First-principles data

| Formula | System | Functional | Remark | Result |
|---|---|---|---|---|
| Al(iPr-amd)(C2H5)2* → Al(C2H5)2* + iPr-amd* over Al-terminated NiAl(100) | iPr-amd: N,N'-diisopropylacetamidinate | harmonic transition-state theory on rev-vdW-DF2 | this method missed its lab check on barriers; a bond is so stretched that an adsorbate may be little more than its pieces | log10 of the rate constant of the forward reaction in s⁻¹ at 200 °C 8.4; log10 of the rate constant of the forward reaction in s⁻¹ at 300 °C 9.3; log10 of the rate constant of the forward reaction in s⁻¹ at 400 °C 9.9 |
| the aqueous cleavage of the Ge-Ge bond of GeH2(GeH3)-GeH3 (a cluster model of germanium) by HF | 1 further explicit water, etchant at 1 mol/L, direct path with no adduct | ωB97M-V/C-PCM//B3LYP-D4 | this method missed its lab check; ωB97M-V's barriers for Ge and SiGe are far above those from measured etch rates | largest free energy barrier at 25 °C measured from the reactants or any preceding minimum 226.5 kJ/mol; log10 of the pseudo-first-order Eyring rate constant per bond in s⁻¹ at 25 °C and 1 mol/L etchant -26.9 |